## CsY₃S₄ (space group R3̄m)
r2SCAN+rVV10 results
formation enthalpy: -2.23 eV atom⁻¹

## BaPd₂Sn (space group Pnma)
r²SCAN results
bulk modulus B: 58 GPa